CoFe<sub>2</sub> in Cmmm
functional: r2SCAN meta-GGA
NN Fe–Fe separation: 2.44 Å
nearest-neighbour Fe–Co distance: 2.45 Å

Al<sub>3</sub>CuPd<sub>2</sub>Y<sub>3</sub> in P-62m
functional: r2SCAN meta-GGA
width of the photon-energy range with hyperbolic dispersion: 0.00 eV
average imaginary part of the interband relative permittivity (800–2500 nm): 32